La₂ZrAg (P4/mmm) / r2SCAN / reflectance (450 nm): 62 % / reflectance (550 nm): 63 % / reflectance (633 nm): 68 % / reflectance (650 nm): 69 %
MnNiCu₂ (I4/mmm) / r2SCAN / site moments (Mn): 3.72 μB / site moments (Ni): 0.50 μB / site moments (Cu): 0.08 μB